Computed values

compound & symmetry & case & theory & remark & result \\
\hline
wurtzite InN & P63mc & Zn on In's site, charge -1, no free-carrier scattering, 1e20 defects/cm³ & PBEsol (partly with r2SCAN force constants) + T-matrix and Boltzmann transport & the same calculation in r2SCAN missed its lab check on dopants that give free carriers; the host's gap nearly or wholly closes in this functional & mean phonon-defect scattering rate from the mass change alone (0.5 THz) 0.0039 ns⁻¹; mean phonon-defect scattering rate from the mass change alone (1 THz) 0.062 ns⁻¹; mean phonon-defect scattering rate from the mass change alone (1.5 THz) 0.31 ns⁻¹; mean phonon-defect scattering rate from the mass change alone (2 THz) 1.1 ns⁻¹; mean phonon-defect scattering rate from the mass change alone (3 THz) 11 ns⁻¹; mean phonon-defect scattering rate from the mass change alone (4 THz) 26 ns⁻¹ \\
alpha-Al$_{2}$O$_{3}$ & R$\bar{3}$c, rhombohedral & Y-for-Al substitution (YAl), neutral, defect concentration 1 × 10²⁰ cm⁻³ & HSE06 (partly with r2SCAN force constants) + T-matrix and Boltzmann transport & the same calculation in r2SCAN missed its lab check & mean phonon-defect scattering rate from the mass change alone (2 THz) 0.48 ns⁻¹; mean phonon-defect scattering rate from the mass change alone (3 THz) 3.5 ns⁻¹; mean phonon-defect scattering rate from the mass change alone (4 THz) 22 ns⁻¹; mean phonon-defect scattering rate from the mass change alone (6 THz) 200 ns⁻¹; mean phonon-defect scattering rate from the mass change alone (8 THz) 82 ns⁻¹; mean phonon-defect scattering rate from the mass change alone (12 THz) 40 ns⁻¹ \\
3C-SiC & F$\bar{4}$3m, cubic & Bi-for-Si substitution (BiSi), 1×10²⁰ cm⁻³ of defects in the +1 charge state, neglecting phonon-carrier scattering & r2SCAN + T-matrix and Boltzmann transport & this method missed its lab check on dopants that give free carriers & mean phonon-defect scattering rate from the mass change alone (2 THz) 4.7 ns⁻¹; mean phonon-defect scattering rate from the mass change alone (3 THz) 72 ns⁻¹; mean phonon-defect scattering rate from the mass change alone (4 THz) 910 ns⁻¹; mean phonon-defect scattering rate from the mass change alone (6 THz) 120 ns⁻¹; mean phonon-defect scattering rate from the mass change alone (8 THz) 63 ns⁻¹; mean phonon-defect scattering rate from the mass change alone (12 THz) 63 ns⁻¹ \\
wurtzite BeO & P6$_{3}$mc, hexagonal & In-for-Be substitution (InBe), 1×10²⁰ cm⁻³ of defects in the +1 charge state, neglecting phonon-carrier scattering & r2SCAN + T-matrix and Boltzmann transport & this method missed its lab check on dopants that give free carriers & mean phonon-defect scattering rate from the mass change alone (3 THz) 21 ns⁻¹; mean phonon-defect scattering rate from the mass change alone (4 THz) 310 ns⁻¹; mean phonon-defect scattering rate from the mass change alone (6 THz) 140 ns⁻¹; mean phonon-defect scattering rate from the mass change alone (8 THz) 58 ns⁻¹; mean phonon-defect scattering rate from the mass change alone (12 THz) 48 ns⁻¹; mean phonon-defect scattering rate from the mass change alone (16 THz) 59 ns⁻¹ \\
alpha-Ga$_{2}$O$_{3}$ & - & Ti-for-Ga substitution (TiGa), 1×10²⁰ cm⁻³ of defects in the +1 charge state, neglecting phonon-carrier scattering & HSE06 (partly with r2SCAN force constants) + T-matrix and Boltzmann transport & the same calculation in r2SCAN missed its lab check on dopants that give free carriers & mean phonon-defect scattering rate from the mass change alone (1.5 THz) 0.024 ns⁻¹; mean phonon-defect scattering rate from the mass change alone (2 THz) 0.083 ns⁻¹; mean phonon-defect scattering rate from the mass change alone (3 THz) 0.55 ns⁻¹; mean phonon-defect scattering rate from the mass change alone (4 THz) 3.2 ns⁻¹; mean phonon-defect scattering rate from the mass change alone (6 THz) 10 ns⁻¹; mean phonon-defect scattering rate from the mass change alone (8 THz) 15 ns⁻¹ \\
zinc-blende GaAs & F$\bar{4}$3m, cubic & Si-for-As substitution (SiAs), 1×10²⁰ cm⁻³ of defects in the -1 charge state, neglecting phonon-carrier scattering & PBEsol (partly with r2SCAN force constants) + T-matrix and Boltzmann transport & the same calculation in r2SCAN missed its lab check on dopants that give free carriers & mean phonon-defect scattering rate from the mass change alone (0.5 THz) 0.0059 ns⁻¹; mean phonon-defect scattering rate from the mass change alone (1 THz) 0.11 ns⁻¹; mean phonon-defect scattering rate from the mass change alone (1.5 THz) 0.75 ns⁻¹; mean phonon-defect scattering rate from the mass change alone (2 THz) 4.1 ns⁻¹; mean phonon-defect scattering rate from the mass change alone (3 THz) 15 ns⁻¹; mean phonon-defect scattering rate from the mass change alone (4 THz) 4.1 ns⁻¹ \\
ZnInGaO4 & R3m & P on O's site, ordered model, (3 Ga + 1 Zn)-coordinated O site, charge -1, no free-carrier scattering, 1e20 defects/cm³ & PBEsol (partly with r2SCAN force constants) + T-matrix and Boltzmann transport & the same calculation in r2SCAN missed its lab check on dopants that give free carriers; the real, disordered material conducts heat much less well & mean phonon-defect scattering rate from the mass change alone (0.5 THz) 0.00028 ns⁻¹; mean phonon-defect scattering rate from the mass change alone (1 THz) 0.0044 ns⁻¹; mean phonon-defect scattering rate from the mass change alone (1.5 THz) 0.023 ns⁻¹; mean phonon-defect scattering rate from the mass change alone (2 THz) 0.063 ns⁻¹; mean phonon-defect scattering rate from the mass change alone (3 THz) 0.23 ns⁻¹; mean phonon-defect scattering rate from the mass change alone (4 THz) 1.5 ns⁻¹ \\
zinc-blende GeSi & F$\bar{4}$3m, cubic & Hf-for-Si substitution (HfSi), ordered host, 1×10²⁰ defects per cm³ in charge state 0 & HSE06 (partly with r2SCAN force constants) + T-matrix and Boltzmann transport & the same calculation in r2SCAN missed its lab check; from a small supercell, whose images affect the defect strongly; the real, disordered material conducts heat much less well & mean phonon-defect scattering rate from the mass change alone (0.5 THz) 0.043 ns⁻¹; mean phonon-defect scattering rate from the mass change alone (1 THz) 0.93 ns⁻¹; mean phonon-defect scattering rate from the mass change alone (1.5 THz) 9.2 ns⁻¹; mean phonon-defect scattering rate from the mass change alone (2 THz) 120 ns⁻¹; mean phonon-defect scattering rate from the mass change alone (3 THz) 56 ns⁻¹; mean phonon-defect scattering rate from the mass change alone (4 THz) 36 ns⁻¹ \\
cubic diamond (C) & - & substitutional Hf (HfC), neutral, defect concentration 1 × 10²⁰ cm⁻³ & r2SCAN + T-matrix and Boltzmann transport & this method missed its lab check & mean phonon-defect scattering rate from the mass change alone (4 THz) 24 ns⁻¹; mean phonon-defect scattering rate from the mass change alone (6 THz) 1300 ns⁻¹; mean phonon-defect scattering rate from the mass change alone (8 THz) 260 ns⁻¹; mean phonon-defect scattering rate from the mass change alone (12 THz) 76 ns⁻¹; mean phonon-defect scattering rate from the mass change alone (16 THz) 54 ns⁻¹; mean phonon-defect scattering rate from the mass change alone (24 THz) 76 ns⁻¹ \\
cubic AlP & - & B-for-Al substitution (BAl), neutral, defect concentration 1 × 10²⁰ cm⁻³ & PBEsol (partly with r2SCAN force constants) + T-matrix and Boltzmann transport & the same calculation in r2SCAN missed its lab check & mean phonon-defect scattering rate from the mass change alone (1 THz) 0.015 ns⁻¹; mean phonon-defect scattering rate from the mass change alone (1.5 THz) 0.080 ns⁻¹; mean phonon-defect scattering rate from the mass change alone (2 THz) 0.29 ns⁻¹; mean phonon-defect scattering rate from the mass change alone (3 THz) 2.5 ns⁻¹; mean phonon-defect scattering rate from the mass change alone (4 THz) 13 ns⁻¹; mean phonon-defect scattering rate from the mass change alone (6 THz) 47 ns⁻¹ \\
wurtzite ZnO & - & Hf-for-Zn substitution (HfZn), 1×10²⁰ cm⁻³ of defects in the +2 charge state, neglecting phonon-carrier scattering & r2SCAN + T-matrix and Boltzmann transport & this method missed its lab check on dopants that give free carriers; the change in the bonds probably reaches beyond the atoms calculated & mean phonon-defect scattering rate from the mass change alone (1.5 THz) 6.5 ns⁻¹; mean phonon-defect scattering rate from the mass change alone (2 THz) 53 ns⁻¹; mean phonon-defect scattering rate from the mass change alone (3 THz) 29 ns⁻¹; mean phonon-defect scattering rate from the mass change alone (4 THz) 25 ns⁻¹ \\
diamond-cubic Ge & Fd$\bar{3}$m, cubic & substitutional Li (LiGe), 1E20 defects/cm3 of charge -3, Li shifted off its lattice site (interstitial-like, adjacent vacancy), phonon scattering by carriers not included & HSE06 (partly with r2SCAN force constants) + T-matrix and Boltzmann transport & the same calculation in r2SCAN missed its lab check on dopants that give free carriers; rough, as its electronic state depends on the k-points; rough, as an atom is too loosely held to be harmonic & mean phonon-defect scattering rate from the mass change alone (0.5 THz) 0.0083 ns⁻¹; mean phonon-defect scattering rate from the mass change alone (1 THz) 0.13 ns⁻¹; mean phonon-defect scattering rate from the mass change alone (1.5 THz) 0.73 ns⁻¹; mean phonon-defect scattering rate from the mass change alone (2 THz) 4.1 ns⁻¹; mean phonon-defect scattering rate from the mass change alone (3 THz) 29 ns⁻¹; mean phonon-defect scattering rate from the mass change alone (4 THz) 56 ns⁻¹ \\
diamond cubic Si & - & substitutional Ta (TaSi), charge state -1, 2 unpaired electrons, free-carrier scattering neglected, defect concentration 1 × 10²⁰ cm⁻³ & HSE06 (partly with r2SCAN force constants) + T-matrix and Boltzmann transport & the same calculation in r2SCAN missed its lab check on dopants that give free carriers; leaves out scattering by the defect's spin or reorientation; from a small supercell, whose images affect the defect strongly & mean phonon-defect scattering rate from the mass change alone (1 THz) 1.0 ns⁻¹; mean phonon-defect scattering rate from the mass change alone (1.5 THz) 8.8 ns⁻¹; mean phonon-defect scattering rate from the mass change alone (2 THz) 86 ns⁻¹; mean phonon-defect scattering rate from the mass change alone (3 THz) 180 ns⁻¹; mean phonon-defect scattering rate from the mass change alone (4 THz) 78 ns⁻¹; mean phonon-defect scattering rate from the mass change alone (6 THz) 72 ns⁻¹ \\
periclase (MgO) & - & Zn-for-Mg substitution (ZnMg), neutral, defect concentration 1 × 10²⁰ cm⁻³ & HSE06 (partly with r2SCAN force constants) + T-matrix and Boltzmann transport & the same calculation in r2SCAN missed its lab check & mean phonon-defect scattering rate from the mass change alone (2 THz) 0.32 ns⁻¹; mean phonon-defect scattering rate from the mass change alone (3 THz) 2.4 ns⁻¹; mean phonon-defect scattering rate from the mass change alone (4 THz) 14 ns⁻¹; mean phonon-defect scattering rate from the mass change alone (6 THz) 170 ns⁻¹; mean phonon-defect scattering rate from the mass change alone (8 THz) 37 ns⁻¹; mean phonon-defect scattering rate from the mass change alone (12 THz) 19 ns⁻¹ \\
wurtzite AlN & P6$_{3}$mc, hexagonal & Sr-for-Al substitution (SrAl), 1×10²⁰ cm⁻³ of defects in the -1 charge state, neglecting phonon-carrier scattering & HSE06 (partly with r2SCAN force constants) + T-matrix and Boltzmann transport & the same calculation in r2SCAN missed its lab check on dopants that give free carriers & mean phonon-defect scattering rate from the mass change alone (2 THz) 0.73 ns⁻¹; mean phonon-defect scattering rate from the mass change alone (3 THz) 5.4 ns⁻¹; mean phonon-defect scattering rate from the mass change alone (4 THz) 32 ns⁻¹; mean phonon-defect scattering rate from the mass change alone (6 THz) 200 ns⁻¹; mean phonon-defect scattering rate from the mass change alone (8 THz) 60 ns⁻¹; mean phonon-defect scattering rate from the mass change alone (12 THz) 61 ns⁻¹ \\
bixbyite In$_{2}$O$_{3}$ & - & Rh-for-In substitution (RhIn), In position of site symmetry S$_{6}$, charge state 0, defect density 1E20/cm³ & HSE06 (partly with r2SCAN force constants) + T-matrix and Boltzmann transport & the same calculation in r2SCAN missed its lab check & mean phonon-defect scattering rate from the mass change alone (0.5 THz) 0.00016 ns⁻¹; mean phonon-defect scattering rate from the mass change alone (1 THz) 0.0025 ns⁻¹; mean phonon-defect scattering rate from the mass change alone (1.5 THz) 0.014 ns⁻¹; mean phonon-defect scattering rate from the mass change alone (2 THz) 0.053 ns⁻¹; mean phonon-defect scattering rate from the mass change alone (3 THz) 0.82 ns⁻¹; mean phonon-defect scattering rate from the mass change alone (4 THz) 1.2 ns⁻¹ \\